{"compound": "ordered Mg0.75Zn0.25Te", "space_group": "P-43m", "system": "temperature: 300, mass of: Mg, mass: 127.6", "method": "Boltzmann equation in r²SCAN, with Mg's mass set to 127.6", "r2SCAN Boltzmann-transport lattice thermal conductivity κ_lat at 300 K, averaged over x, y and z, with the mass of one element artificially changed [W/(m·K)]": 6.75, "lattice thermal conductivity along the most conductive direction at 300 K (BTE, r2SCAN, atomic mass of one element changed) [W/(m·K)]": 6.75, "lattice thermal conductivity along the least conductive direction at 300 K (BTE, r2SCAN, one element's atomic mass modified) [W/(m·K)]": 6.75, "lattice thermal conductivity anisotropy κ_max/κ_min at 300 K with one element's mass changed (BTE, r2SCAN)": 1.00, "orientationally averaged lattice thermal conductivity κl at 300 K with monoisotopic elements and mass substitution on one species (Peierls–Boltzmann equation, r2SCAN) [W/(m·K)]": 7.00, "average phonon linewidth-to-frequency ratio at 300 K from the r2SCAN Boltzmann transport equation with the mass of one element modified [%]": 1.14}
{"compound": "1T-hafnium disulfide", "method": "Boltzmann equation in r²SCAN+rVV10", "relative coherence contribution to the lattice thermal conductivity at 300 K (BTE, r2SCAN) [%]": 1.00, "lattice thermal conductivity along the least conductive direction at 300 K (BTE, r2SCAN) [W/(m·K)]": 2.96, "⟨Γ/ω⟩ (phonon BTE, r2SCAN, 300 K) [%]": 2.80, "mean phonon thermal conductivity κph at 300 K calculated using r2SCAN with van der Waals corrections [W/(m·K)]": 13.62}
{"compound": "Sc4As3Te", "space_group": "Cmmm", "method": "r²SCAN+rVV10", "compression modulus [GPa]": 88}
{"compound": "ordered ZnSnSb0.5P1.5 (100) surface", "space_group": "C2", "method": "r²SCAN+rVV10", "γ_surf [J/m^2]": 0.82}
{"compound": "Hf4CoGa", "space_group": "F-43m", "method": "r2SCAN", "calculated VBM–CBM gap [eV]": 0.00}
{"compound": "Ag2AlBSe4", "space_group": "I-4", "method": "G₀W₀@r²SCAN, with spin-orbit coupling where it matters, averaged at 300 K, over all directions", "G0W0 avg. electron mass m* [m₀]": 0.164}
{"compound": "Mg2ZnSe2S", "space_group": "Cmc2_1", "method": "evGW0", "calculated VBM–CBM gap [eV]": 4.46}
{"compound": "antifluorite sodium telluride (110) surface", "method": "r2SCAN", "γ_surf [J/m^2]": 0.29}